We ran Boltzmann equation in PET-MAD, on a structure that the potential relaxed and DFT didn't on orthorhombic BeLi$_{2}$GeO$_{4}$ (Pmn2$_{1}$, orthorhombic) (temperature: 300) and found that its wave-like tunneling fraction of κ$_{L}$ at room temperature from the Boltzmann transport equation with a machine learning potential is 1 %, its relative contribution of four-phonon processes to the scattering of heat-carrying modes at room temperature, from the Boltzmann transport equation with a machine-learned potential is 3 % and its Λ$_{50}$ at room temperature (phonon BTE, MLIP) is 75.9 nm.
When Na2SrCdSb2 (Pmc21) (temperature: 300) is calculated with Boltzmann equation in PET-OMat, on a structure that the potential relaxed and DFT didn't, the wave-like tunneling fraction of κ$_{L}$ at room temperature from the Boltzmann transport equation with a machine learning potential is 25 %, the relative contribution of four-phonon processes to the scattering of heat-carrying modes at room temperature, from the Boltzmann transport equation with a machine-learned potential is 15 % and the Λ$_{50}$ at room temperature (phonon BTE, MLIP) is 7.6 nm.
We ran Boltzmann equation in PET-MAD, on a structure that the potential relaxed and DFT didn't on VO(AsO4) (P4/n) (temperature: 300) and found that its wave-like tunneling fraction of κ$_{L}$ at room temperature from the Boltzmann transport equation with a machine learning potential is 4 %, its relative contribution of four-phonon processes to the scattering of heat-carrying modes at room temperature, from the Boltzmann transport equation with a machine-learned potential is 10 % and its Λ$_{50}$ at room temperature (phonon BTE, MLIP) is 17.6 nm.
We ran Boltzmann equation in PET-MAD, on a structure that the potential relaxed and DFT didn't on CsCo2VS6 (Cm) (temperature: 300) and found that its wave-like tunneling fraction of κ$_{L}$ at room temperature from the Boltzmann transport equation with a machine learning potential is 13 %, its relative contribution of four-phonon processes to the scattering of heat-carrying modes at room temperature, from the Boltzmann transport equation with a machine-learned potential is 5 % and its Λ$_{50}$ at room temperature (phonon BTE, MLIP) is 9.2 nm.
We ran Boltzmann equation in PET-OMat, on a structure that the potential relaxed and DFT didn't on LiTm2PS2 (R3m) (temperature: 300) and found that its wave-like tunneling fraction of κ$_{L}$ at room temperature from the Boltzmann transport equation with a machine learning potential is 2 %, its relative contribution of four-phonon processes to the scattering of heat-carrying modes at room temperature, from the Boltzmann transport equation with a machine-learned potential is 9 % and its Λ$_{50}$ at room temperature (phonon BTE, MLIP) is 40.7 nm.
We ran Boltzmann equation in PET-MAD, on a structure that the potential relaxed and DFT didn't on orthorhombic BiLaS$_{3}$ (Pnma, orthorhombic) (temperature: 300) and found that its wave-like tunneling fraction of κ$_{L}$ at room temperature from the Boltzmann transport equation with a machine learning potential is 22 %, its relative contribution of four-phonon processes to the scattering of heat-carrying modes at room temperature, from the Boltzmann transport equation with a machine-learned potential is 11 % and its Λ$_{50}$ at room temperature (phonon BTE, MLIP) is 6.7 nm.
We ran Boltzmann equation in PET-MAD, on a structure that the potential relaxed and DFT didn't on monoclinic GaCaF$_{5}$ (C2/c, monoclinic) (temperature: 300) and found that its wave-like tunneling fraction of κ$_{L}$ at room temperature from the Boltzmann transport equation with a machine learning potential is 28 %, its relative contribution of four-phonon processes to the scattering of heat-carrying modes at room temperature, from the Boltzmann transport equation with a machine-learned potential is 21 % and its Λ$_{50}$ at room temperature (phonon BTE, MLIP) is 2.4 nm.
When TaBO4 (I41/amd) (temperature: 300) is calculated with Boltzmann equation in PET-MAD, on a structure that the potential relaxed and DFT didn't, the wave-like tunneling fraction of κ$_{L}$ at room temperature from the Boltzmann transport equation with a machine learning potential is 1 %, the relative contribution of four-phonon processes to the scattering of heat-carrying modes at room temperature, from the Boltzmann transport equation with a machine-learned potential is 3 % and the Λ$_{50}$ at room temperature (phonon BTE, MLIP) is 179.1 nm.